DFT results

Within PET-MAD-S 1.6 (machine-learned potential), BaBr2F2Mg in Cm, #8 (remark: without LO-TO splitting) is found to have a highest optical phonon frequency at Γ of 474 cm^-1.
C2SiTi in R3m, #160 was studied in DFT-PBE (remark: without LO-TO splitting), where its highest optical phonon frequency at Γ equals 866 cm^-1.
Within rev-vdW-DF2, Br6GePb in P312, #149 (remark: without LO-TO splitting) is found to have a highest optical phonon frequency at Γ of 205 cm^-1.
Within PET-MAD-S 1.6 (machine-learned potential), a sheet of MoSe4W (uniaxially strained in-plane by +1.5%, normal to a shortest lattice vector, remaining dimensions unchanged) (remark: without LO-TO splitting) is found to have a highest optical phonon frequency at Γ of 338 cm^-1.